CoCp(CO)2 adsorbed on hydroxylated monoclinic HfO2(-111), with 2.3 terminal OH and 2.3 bridging OH per nm², coverage 0.76 per nm², intact by ωB97M-V//r2SCAN+rVV10 (remark: not checked against measurements; a bond of the surface opens) → adsorption energy (negative if bound) -0.99 eV
CH2CF2 adsorbed on the Ir(111) surface by RPBE//rev-vdW-DF2 (remark: the same calculation in rev-vdW-DF2 missed its lab check) → adsorption energy (negative if bound) -0.56 eV, formation energy (against CH4(g), HF(g) and H2(g)) 3.46 eV